Calculated properties

Crystal, System, Functional, Remark, Result
amorphous InGaZnO4 (a-InGaZnO4), "Zn atom (bonded to 4 O at 1.91 to 2.07 Å), sample 1, generated by quenching, no defect introduced", r2SCAN, such values missed their lab check; a learned potential made the glass, quadrupole coupling C_Q of ⁶⁷Zn 15.3 MHz; field-gradient asymmetry η 0.66
"the aqueous conversion of [CoF(H2O)5]²⁺ (octahedral, singlet) to [CoF(H2O)5]²⁺ (octahedral, quintet)", -, PBE0-D3(BJ)/SMD//B3LYP-D4 with no outer waters, not checked against measurements, standard Gibbs energy change at 25 °C -20.4 kJ/mol
amorphous Ga2O3 (a-Ga2O3), "O atom (bonded to 3 Ga; 3.18 Å from the defect) at an O vacancy holding one H (charge -1; as H on metal; the missing O was bonded to 3 Ga; nearest metals Ga at 1.3 Å, Ga at 1.6 Å, Ga at 2.6 Å, Ga at 3.5 Å and Ga at 3.5 Å)", r2SCAN, "such values missed their lab check; a learned potential made the glass; metals trap two of the electrons, and in HSE06 such forms are almost never as stable as charge +1; the sign means little, as η is near 1", quadrupole coupling C_Q of ¹⁷O 5.13 MHz; field-gradient asymmetry η 0.96
Ir(CH2CHCH2)(CO)3* → Ir(CO)3* + CH2CHCH2* reaction on silicon-terminated IrSi(011) (axes b < a < c), -, optB88-vdW//rev-vdW-DF2, the same calculation in rev-vdW-DF2 missed its lab check, activation barrier from the adsorbed reactant 0.23 eV; energy of the transition state relative to the gas-phase reactant -2.59 eV
reaction Al(acac)(CH3)* → Al(acac)* + CH3* on Mo(111), acac: acetylacetonate, rev-vdW-DF2, this method puts whole depositions too far uphill, reaction energy (each species adsorbed separately) 0.13 eV
CH3NCH* → CH3N* + CH* on the Si-terminated ZrSi2(021) surface (c < a < b), -, r²SCAN+rVV10//rev-vdW-DF2, not checked against measurements, reaction energy (each species adsorbed separately) -1.12 eV
H-covered Si0.5Ge0.5(100)-(2×1) in which both atoms of every dimer carry one H each, "reaction Mo(CO)6 → Mo(CO)5* + CO, 1.22 nm² surface unit cell, gas-phase pressure of 10 Pa", transition-state theory on ωB97M-V//r²SCAN+rVV10, r2SCAN+rVV10 missed its lab check on sticking probabilities; one random arrangement of the alloy, Arrhenius activation energy of the reaction from the adsorbed state (250 °C) 1.34 eV; log10 of the rate constant of the reaction from the adsorbed state in s⁻¹ (250 °C) 0.8; log10 of the reverse rate constant in s⁻¹ (250 °C) 3.4; log10 of the reaction probability per collision (250 °C) -11.9
gas-phase dissociative ionization e⁻ + SiF3(OEt) → SiF3 + OEt⁺ (rearranged) + 2 e⁻, -, B2GP-PLYP-D3(BJ)//ωB97X-D3(BJ), not checked against measurements, thermochemical threshold energy at 0 K 11.67 eV
F in place of one Co atom 3.0 Å below the Co/Si-terminated CoSi(100) surface, F relaxes off the site, rev-vdW-DF2, this method missed its lab check on pure metals; the clean slab may be magnetic, "substitution energy (F taken from gaseous HF minus ½ H2, Co returned to ferromagnetic solid Co) 3.13 eV"
gas-phase dissociative ionization e⁻ + BCl(NEtMe) → B(NEtMe)⁺ + Cl + 2 e⁻, -, B2GP-PLYP-D3(BJ)//ωB97X-D3(BJ), not checked against measurements, thermochemical threshold energy at 0 K 11.75 eV
amorphous In-Ga-Zn oxide (In:Ga:Zn = 1:3:6), "Zn atom (bonded to 3 O; to 4 O without the defect; 2.61 Å from the defect) at an O vacancy holding one H (charge -1; as H on metal; the missing O was bonded to 1 Ga and 3 Zn; nearest metals Ga at 1.8 Å, Zn at 1.9 Å, Zn at 2.2 Å, Zn at 2.6 Å and Zn at 3.3 Å)", r2SCAN, "not checked against measurements; a learned potential made the glass; metals trap two of the electrons, and in HSE06 such forms are almost never as stable as charge +1; without the cell's charged background, about 0.2 eV higher per unit of positive charge; with the core hole its sign may differ", initial-state Zn 1s binding-energy shift (relative to its element's mean in the defect-free film) 0.84 eV; initial-state Zn 1s binding-energy shift (relative to the same atom without the defect) 0.81 eV
the gas-phase dissociation Hhfac → hfac + H, "parent molecule: hexafluoroacetylacetone (enol), hfac: the neutral radical of the hexafluoroacetylacetonato ligand", B2GP-PLYP-D3(BJ)//ωB97X-D3(BJ), not checked against measurements, bond dissociation energy at 0 K 4.25 eV